Crystal, System, Method, Remark, ¹⁷O QCC (C_Q) [MHz]
a-InGaZnO4 model prepared by cooling at 270 K/ps, "O atom (bonded to 2 In and 2 Zn; 2.88 Å from the defect) at an O vacancy (charge 0; the missing O was bonded to 1 In, 1 Ga and 2 Zn; nearest metals Zn at 1.8 Å, Ga at 1.9 Å, In at 2.0 Å, Zn at 2.5 Å and Zn at 3.7 Å)", LAK on r2SCAN geometries, such values missed their lab check; a learned potential made the glass, 1.74